Simulation summary

DD-RSH-CAM gives As₂S₂Se (R3m) ((0001) in-plane biaxial strain of +1%, no out-of-plane cell relaxation) a calculated energy gap of 0.90 eV. In experiments on unstrained As2S2Se (amorphous), the optical gap is 1.79 eV (298 K, photon energy where absorption coefficient is about 8 cm-1, optical transmission). LDA gives C₆H₄INO (P2₁) a calculated energy gap of 0.53 eV. PBEsol predicts that UPt4Cu (F-43m) has a calculated energy gap of 0.00 eV. r2SCAN gives intermetallic Ni₃Ag₃Sn₂ (P4mm) a calculated energy gap of 0.00 eV. HSE12s predicts that the titanium tin platinum selenide TiSnPtSe₆ (P3m1) (uniaxial strain ε = +2% along [11̄00]) (remark: doubtful) has a calculated energy gap of 0.30 eV. AM05 predicts that intermetallic BaTiBi₂ (Cmcm) has a calculated energy gap of 0.00 eV. HSE06 predicts that intermetallic Fe₃Rh₂PdNi₆ (Pmm2) has a calculated energy gap of 0.00 eV. ωB97X gives C₄H₁₀Cl₂N₁₀Zn (C2/c) (biaxial ε∥ = +3.6%, (001) plane) a calculated energy gap of 10.44 eV.